Computed values

HSE06 gives the B-N pair (B_C–N_C) in zinc-blende SiC (3C polytype, charge +1, spin 1/2, about Cs symmetry, nucleus: Si with 2 C at 1.87 Å, 1 B at 1.91 Å and 1 N at 1.92 Å, 1.91 Å from the atom with the most spin) a Voronoi spin population of the atom of 0.001 electrons, a PAW-sphere s spin population of the atom of -0.003 electrons, a p-projected spin magnetization within the atom's PAW sphere of -0.006 electrons and a d-projected spin magnetization within the atom's PAW sphere of 0.006 electrons. PBEsol on HSE06 geometries gives the N-vacancy pair (N_O–V_La) in A-La2O3 (charge -3, spin 1/2, on the O site with 6 La at a mean 2.73 Å, about C1 symmetry, nucleus: La with 6 O at 2.28 to 2.84 Å and 1 N at 2.73 Å, 2.73 Å from the atom with the most spin, mean of 2 alike) a Voronoi spin population of the atom of -0.002 electrons. r²SCAN on HSE06 geometries predicts that the Pt-Se pair (Pt_Si–Se_Si) in Si (charge +1, spin 1/2, about C1 symmetry, nucleus: Se with 3 Si at 2.43 Å and 1 Pt at 2.52 Å, part of the defect, 2.52 Å from the atom with the most spin) (remark: sensitive to the k-mesh) has a Voronoi spin population of the atom of 0.014 electrons. PBEsol on HSE06 geometries predicts that F on O's site next to Sc on Hf's site in monoclinic HfO2 (P21/c) (charge -1, spin 1/2, on the O site with 3 Hf at a mean 2.08 Å, about C1 symmetry, nucleus: Hf with 7 O at 2.04 to 2.26 Å, 5.67 Å from the atom with the most spin) has a Voronoi spin population of the atom of 0.015 electrons. HSE06 gives interstitial Cr in zinc-blende SiGe (F-43m) (an ordered alloy, charge +1, spin 5/2, about Td symmetry, nucleus: Si with 4 Ge at 2.40 Å, 6.07 Å from the atom with the most spin, mean of 12 alike) a Voronoi spin population of the atom of 0.004 electrons, a PAW-sphere s spin population of the atom of 0.001 electrons and a p-projected spin magnetization within the atom's PAW sphere of 0.001 electrons. r²SCAN on HSE06 geometries predicts that Al on Sn's site next to Al on Sn's site in rutile SnO2 (P42/mnm) (charge -1, spin 1/2, about Cs symmetry, nucleus: Sn with 6 O at 2.05 to 2.11 Å, 3.55 Å from the atom with the most spin) has a Voronoi spin population of the atom of -0.001 electrons. r²SCAN on HSE06 geometries predicts that a Ga-on-P antisite defect (Ga_P) in GaP (charge -1, spin 1/2, about Cs symmetry, nucleus: P with 4 Ga at 2.36 to 2.37 Å, 3.9 Å from the atom with the most spin, mean of 2 alike) has a Voronoi spin population of the atom of 0.054 electrons. r²SCAN on HSE06 geometries predicts that the O-S pair (O_C–S_C) in cubic diamond (C) (charge +1, spin 1/2, about Cs symmetry, nucleus: C with 4 C at 1.48 to 1.55 Å, 1.48 Å from the atom with the most spin, mean of 2 alike) has a Voronoi spin population of the atom of -0.005 electrons. HSE06 gives the Al-H pair (Al_Zr–H_i) in HfZrO4 (Pc, No. 7) (polar orthorhombic phase, Hf and Zr in alternate (001) planes, charge -1, spin 1/2, about C1 symmetry, nucleus: Zr with 7 O at 2.09 to 2.48 Å, with the most spin) (remark: this charge is never the stable one) a Voronoi spin population of the atom of 0.471 electrons, a PAW-sphere s spin population of the atom of 0.039 electrons, a p-projected spin magnetization within the atom's PAW sphere of -0.001 electrons, a d-projected spin magnetization within the atom's PAW sphere of 0.347 electrons and a f-electron spin density integrated over the atomic PAW sphere of 0.001 electrons. HSE06 predicts that Ti on Zr's site next to interstitial F in monoclinic ZrO2 (P21/c) (charge -2, spin 1/2, about C1 symmetry, nucleus: Zr with 7 O at 2.08 to 2.25 Å, 3.39 Å from the atom with the most spin) has a Voronoi spin population of the atom of 0.003 electrons, a PAW-sphere s spin population of the atom of 0.001 electrons and a d-projected spin magnetization within the atom's PAW sphere of 0.002 electrons. DD-PBE0 on HSE06 geometries predicts that the Hf-vacancy pair (Hf_Si–V_N) in β-Si3N4 (charge -2, spin 1/2, on the N site with 3 Si at a mean 1.74 Å, about Cs symmetry, nucleus: Si with 3 N at 1.80 to 1.82 Å, 2.62 Å from the atom with the most spin, mean of 2 alike) has a Voronoi spin population of the atom of 0.099 electrons. DD-PBE0 on HSE06 geometries gives the P-Ti pair (P_Si–Ti_Hf) in HfSiO4 (I4_1/amd, No. 141) (charge -3, spin 1, about C1 symmetry, nucleus: Si with 4 O at 1.65 to 1.74 Å and 1 P at 2.33 Å, 3.53 Å from the atom with the most spin) a Voronoi spin population of the atom of 0.005 electrons. PBEsol on HSE06 geometries gives S on As's site next to a vacancy of Ga in zinc-blende GaAs (F-43m) (charge -1, spin 1/2, about Cs symmetry, nucleus: Ga with 4 As at 2.43 to 2.48 Å, 2.43 Å from the atom with the most spin, mean of 2 alike) a Voronoi spin population of the atom of 0.010 electrons. r²SCAN on HSE06 geometries gives S at the N position (S_N) in AlN (charge 0, spin 1/2, about Cs symmetry, nucleus: Al with 4 N at 1.86 to 1.90 Å, 4.99 Å from the atom with the most spin, mean of 2 alike) a Voronoi spin population of the atom of 0.011 electrons.